Computed values

Within RS-DDH, CGa4Cl6O (space group R3m) is found to have a calculated minimum direct band gap of 4.597 eV.